Computed values

Crystal, Space group, Method, Remark, Result
W17InAs2, P4/mmm, r²SCAN, -, average volume per atom 17.1 A^3/atom
Y4Sb3O(001) slab, C2/m, r²SCAN, perhaps lowered by a distortion, surface energy 0.37 J/m2